DFT results

- Li3AgIn2Cl6 (lithium silver indium chloride) [C2]: HSEsol (remark: doubtful: it includes the strain energy of another functional's geometry) ΔE_mix vs. Immm Li2InCl3 and Immm Ag2InCl3 2.973 meV/atom